compound	space group	theory	avg. NN distance at the Ru site (12 neighbors) [angstrom]
Ru3Al5	P2/m, #10	DFT (r2SCAN)	2.711